First-principles data

| compound | symmetry | system | theory | remark | result |
|---|---|---|---|---|---|
| formation of [Hg(NH$_3$)(H$_2$O)$_5$]²⁺ from [Hg(H$_2$O)$_6$]²⁺ and NH$_3$ in aqueous solution with release of H$_2$O | - | - | ωB97M-V/SMD//B3LYP-D4 with 12 explicit outer waters | this method missed its lab check; the method's mean absolute error on like measurements is 1.8 log units | log10 of the complex formation constant at 25 °C 8.9; standard molar Gibbs energy of reaction at 25 °C -50.7 kJ mol⁻¹ |
| hexagonal BN | - | substitutional Mn on the B site (MnB), μ$_i$ = μ$_i$(pure element) for every species | r2SCAN+rVV10 with HSE06 band edges | not converged with the cell's size; not checked against measurements | formation energy with the Fermi level at midgap 5.18 eV; q minimizing the formation energy E$_f$(q) at E$_F$ = E$_g$/2 above the VBM 0.00 e |
| 4H-SiC | - | substitutional Au on the Si site (AuSi), global-minimum configuration found for each charge state | r2SCAN | not checked against measurements | relaxation volume ΔV$_{rel}$ of the 0 charge state 9.0 Å3; strain derivative of the formation energy in charge state 0 under tensile biaxial strain in the (001) plane -227 meV/%; formation energy change per unit tensile strain under [100] uniaxial stress, defect charge 0 -91 meV/% |
| melt-quenched amorphous InGaZnO$_4$ (quench rate 270 K/ps) | - | O atom (bonded to 1 In, 1 Ga and 2 Zn; 3.64 Å from the defect) at interstitial H (charge +1; as a hydroxyl; nearest metals Ga at 2.4 Å, In at 2.6 Å, In at 2.8 Å, Zn at 2.9 Å and Ga at 3.1 Å) | HSE06 on r2SCAN geometries | such values missed their lab check; a learned potential made the glass | ¹⁷O quadrupole coupling C_Q (eQV_zz/h) 4.27 MHz |
| Ge(111):H (one H per top Ge atom) after 7.2 nm⁻² of the H is displaced by I | - | reaction H(surface) + HI(g) → I(surface) + H2(g), 1.25 nm^2 surface supercell | rev-vdW-DF2//r2SCAN+rVV10 | r2SCAN+rVV10 missed its lab check on metals | average reaction energy from zero to this coverage -0.83 eV; mean energy of reaction for raising the coverage from 4.8 per nm² to this value -0.59 eV |
| bare TiN(100) slab | - | bis(ethylbenzene)molybdenum adsorbed on a full inhibitor layer of acetic acid (bound by AcOH → C2H3O2* + ½ H2; 5.6 per nm²), less one molecule per cell,, surface cell area 1.78 nm², p = 10 Pa | transition-state theory on rev-vdW-DF2//r2SCAN+rVV10 | not checked against measurements; with estimated vibrations | log10 of the equilibrium fractional coverage by the intact molecule at 250 °C, ignoring reactions -7.3 |
| bare Au(111) | - | ordered monolayer of the phosphonic acid C4H11O3P (R-PO(OH)2 → RPO3H* + ½ H2, R = butyl), 4.58 molecules per nm², 1 per cell | optB88-vdW on rev-vdW-DF2 geometries | this kind of calculation missed its lab check; such changes were mostly too negative; noisy by about 0.05 eV; without the herringbone reconstruction | overlayer-induced change in work function ΔW -1.14 eV |
| gaseous SnF4(OH2)⁺ | - | doublet, in loosely held pieces, cation of: aquatetrafluorotin | ωB97X-D3(BJ) | DFT may falsely share the charge between the ion's pieces | stockholder (Hirshfeld) charge on Sn 1.10 e; lowest F Hirshfeld atomic charge -0.20 e; most positive Hirshfeld charge on a single F atom -0.14 e; Hirshfeld spin population ρ$_{spin}$(Sn) 0.00; Hirshfeld spin on each F 0.00 |
| amorphous InZnO_x (In/Zn = 1/2) | - | In atom (bonded to 5 O at 2.05 to 2.17 Å), melt-quench model no. 1, without defects | r2SCAN with semicore states | such values missed their lab check, which had only other elements; a learned potential made the glass | C_Q(¹¹⁵In) 133 MHz |
| gaseous SiCl3(NMe2)⁻ | - | doublet, anion of: trichloro(dimethylamino)silane | ωB97X-D3(BJ) | - | maximum Hirshfeld atomic spin population for Cl 0.20; dimethylamido ligand spin population from Hirshfeld analysis 0.05 |
| Ru(C$_2$H$_5$)F$_4$ adsorbate on RuAl(100), Al-terminated | - | - | r2SCAN+rVV10//rev-vdW-DF2 | the same calculation in rev-vdW-DF2 missed its lab check | ΔE$_{form}$ (ref. Ru(s), CH$_4$(g), HF(g), H$_2$(g)) -3.82 eV |
| antipolar orthorhombic (Pbca) HfO2 with Sc on 12.5% of the cation sites and Nb on 12.5% of the cation sites | - | stress-free, one quasi-random Hf24Sc4Nb4O64 cell | r2SCAN | not checked against measurements | computed E$_{gap}$ (counting any defect levels) 3.42 eV |
| gas-phase reaction La(dmap)3 + H2O → La(OH)(dmap)2 + Hdmap | - | dmap: 1-dimethylamino-2-propoxo | transition-state theory on r2SCAN-D4//PBE0-D3(BJ) | not checked against measurements; the saddle lies below the separated products; the reactants first form a complex; the barrier from the reactants' complex may be much higher | lg(k′/s⁻¹) at 200 °C and 100 Pa coreactant partial pressure, pseudo-first-order 4.8; lg(k′/s⁻¹) at 300 °C and 100 Pa coreactant partial pressure, pseudo-first-order 5.7; lg(k′/s⁻¹) at 400 °C and 100 Pa coreactant partial pressure, pseudo-first-order 6.3 |
| the gas-phase dissociative ionization e⁻ + c-Si5H10 → H9Si5⁺ (SMILES [SiH]1[SiH2][SiH2][SiH2][SiH2]1) + H + 2 e⁻ | - | parent molecule: cyclopentasilane | PBE0-D3(BJ)//ωB97X-D3(BJ) | not checked against measurements | thermochemical threshold E$_{th}$(0 K) 10.20 eV |
| polar Pca2₁ phase of ZrO$_2$ with 12.5 cat.% Ta and N on 6.25% of anion sites | - | fully relaxed Zr$_{28}$Ta$_4$O$_{60}$N$_4$ supercell, one special quasi-random structure | r2SCAN+rVV10 | not checked against measurements | unit-cell edge length a 5.257 Å; b-axis lattice constant 5.038 Å; unit-cell dimension along the c axis 5.072 Å |
| amorphous 3:1:2 indium-gallium-zinc oxide | - | O atom (bonded to 2 In and 2 Zn; 2.37 Å from the defect) at interstitial H (charge -1; as H on metal; nearest metals In at 1.7 Å, Zn at 2.4 Å, Zn at 2.4 Å, Zn at 2.5 Å and In at 2.8 Å) | LAK on r2SCAN geometries | such values missed their lab check; a learned potential made the glass; usually not the lowest form at this charge; the sign means little, as η is near 1 | ¹⁷O quadrupole coupling C_Q (eQV_zz/h) 2.31 MHz |
| an isolated pair of neutral Cd and Hg atoms | - | lowest electronic state found, relative to the separate atoms | scalar-relativistic CCSD(T) | not checked against measurements | interaction energy at a separation of 0.9 Å 507.3 eV; interaction energy at a separation of 1 Å 326.0 eV; interaction energy at a separation of 1.1 Å 212.6 eV; interaction energy at a separation of 1.2 Å 140.9 eV; interaction energy at a separation of 1.3 Å 94.25 eV; interaction energy at a separation of 1.4 Å 62.63 eV |
| unpassivated clean GaN(11$\bar{2}$0) surface | - | reaction Mg(C5H5)2(g) → MgC5H5* + C5H5* (dissociative adsorption; MgC5H5 goes to the Ga atom and C5H5 to the N atom) at two bonded surface atoms (bare Ga and bare N), periodic surface cell, 1.14 nm² | HSE06-D3(BJ)//r2SCAN+rVV10 | r2SCAN+rVV10 missed its lab check on barriers; a higher saddle may lie on the way; a lower path may exist; crowded by its periodic images; one fragment hasn't reached its own site; the saddle covers only a later part of the step; the saddle covers only part of the step | E$_{act}$, measured from the start of the reaction coordinate 1.27 eV; apparent barrier referenced to separated reactants -0.67 eV; energy barrier of the reverse step 1.00 eV; overall energy barrier (largest rise from any state to a later one) 1.27 eV |
| AP-stacked bilayer ZrSe$_2$ along the sliding path from AbC AcB to AbC BaC | - | layers pressed together at 4 GPa, registry given from bottom to top, anions as capital letters | r2SCAN+rVV10 | not checked against measurements | E$_{DW}$ (shear wall, FK model) 1.070 eV/nm; energy per unit length of a tensile strain soliton (FK model) 1.682 eV/nm; tensile domain wall width (Frenkel-Kontorova model) 4.27 nm |
| diamond cubic Si | Fd-3m | Ce on Si's site | HSE06 | not checked against measurements | highest stable charge q 1 e; lowest thermodynamically stable charge state -1 e |
| wurtzite GaN alloyed with Sc at 8.33% of the cation sites | - | (0001) film, equibiaxial strain +1%, one SQS realization, cell contents Ga$_{44}$Sc$_4$N$_{48}$ | PBEsol | not checked against measurements | √(C$_{33}$^D/ρ) 7.52 km s⁻¹ |
| aqueous protolytic equilibrium [Al(C$_4$H$_5$O$_6$)(H$_2$O)$_4$]²⁺ ⇄ [Al(C$_4$H$_4$O$_6$)(H$_2$O)$_4$]⁺ + H⁺ | - | ligand, in any protonation state: L-tartrate | PBE0-D3(BJ)/SMD//B3LYP-D4 with no outer waters and a literature proton hydration energy | the same calculation in ωB97M-V/SMD missed its lab check; the method's mean absolute error on like measurements is 4.1 log units | pKa value at 25 °C -3.7 |
| low-cristobalite SiO$_2$(101) (NH$_2$ coverage: 4.9 nm⁻²) | - | band of the N-H stretch of NH2 bonded to Hf and Si (the higher in wavenumber of 2 such; one mode per cell) at the reacting site after the step N-H* + HfCl4 → N-HfCl3* + HCl, supercell cross-section 1.6 nm² | r2SCAN+rVV10 | not checked against measurements; one of several forms of this termination; the product may have lower forms | infrared intensity per cell for polarization perpendicular to the surface 10 km/mol |
| Ge-Ge bond oxidation by aqueous peracetic acid (Ge cluster model Ge(OH)$_3$-GeH$_3$) | - | 3 additional explicit water molecules, 1 M etchant, stepwise oxidation | ωB97M-V/SMD//B3LYP-D4 | this method missed its lab check; the change with temperature is unreliable; ωB97M-V's barriers for Ge and SiGe are far above those from measured etch rates | Gibbs energy of activation at 80 °C taken as the largest increase from the reactants or any preceding minimum 132.7 kJ mol⁻¹; log10 of the reaction rate per bond in 1/s from the Eyring equation at 80 °C with 1 M etchant -6.8 |
| gas-phase dissociative electron attachment e⁻ + Si(vinyl)F2 → SiF2⁻ + C2H3 | - | - | r2SCAN-D4//ωB97X-D3(BJ) | not checked against measurements | thermochemical threshold E$_{th}$(0 K) 1.74 eV |
| dissociative electron attachment to gas-phase Ta(SH) giving SH⁻ and Ta | - | - | CCSD(T)//ωB97X-D3(BJ) | not checked against measurements; a ground state's spin is unsure; an atom's spin-orbit lowering may be too small | thermochemical threshold E$_{th}$(0 K) 0.98 eV |
| clean Ru(0001) | - | reaction RuO4 → RuO3* + O* at a full inhibitor layer of trimethoxy(propyl)silane (bound by Si(nPr)(OMe)3 → SiC6H15O3* + ½ H2; 1.9 per nm²), less one molecule per cell,, simulation cell cross-section 1.57 nm² | r2SCAN+rVV10 | an unconfirmed saddle | transition-state Ru-O distance of the reacting pairs, shorter of the two 2.05 Å; longer active Ru-O distance in the transition state 2.30 Å |
| the aqueous half-reaction [CrF2(H2O)4]⁺ + e⁻ ⇌ [CrF2(H2O)3] + H2O | - | - | ωB97M-V/SMD//B3LYP-D4 with no outer waters and a literature proton hydration energy | this method missed its lab check; the method's mean absolute error on like measurements is 0.49 V | E°_red (vs. SHE) -0.35 V |
| transition state of the second step of aqueous silicon–nitrogen bond cleavage by H$_2$PO$_4$⁻ in the silicon nitride model compound Si(NH$_2$)$_3$–N(SiH$_3$)$_2$ | - | 3 further explicit waters, etchant at 1 mol/L, associative path; at this point: H transfer | ωB97M-V/SMD//B3LYP-D4 | - | Si(central)–N(leaving) Wiberg index 0.46; intrinsic atomic orbital partial charge on the central silicon atom 1.70 e; IAO partial charge of the leaving nitrogen atom -1.21 e |
| short-circuited Mo(110)/ZrO$_2$(100)/Mo(110) capacitor with a tetragonal (P42/nmc) film | - | 8 cation planes thick, clamped to the polar phase's lattice, pseudocubic indices, fourfold axis in the plane along the polar phase's long axis, bcc Mo strained to fit the film, abrupt single-domain model | RPBE on r2SCAN+rVV10 geometries | not checked against measurements | total energy referenced to the corresponding polar-phase capacitor 51 meV per formula unit; part of the energy relative to the polar capacitor that comes from the two interfaces and the field 0.08 J/m² |
| molybdenum adatom on copper (100) | - | - | PBEsol | the same calculation in r2SCAN+rVV10 missed its lab check on barriers | E$_d$ (hopping, easiest direction) 0.580 eV; surface exchange barrier 0.758 eV |
| (0001)-oriented beta-Si$_3$N$_4$ with surface concentrations of 6.0 NH$_2$/nm2 and 6.0 NH/nm2 | - | reaction N-SiH2I* + NH2 → N-SiH2(NH2)* + I (ligand's substitution by a radical; following N-H* + SiH2I2 → N-SiH2I* + HI; the grafted Si is bonded to one NH of the surface), slab area 1.50 nm² per cell | rev-vdW-DF2//r2SCAN+rVV10 | not checked against measurements; no saddle was found | overall barrier E$_b$ (biggest climb from any state to a downstream state, up to and including desorption) 0.53 eV |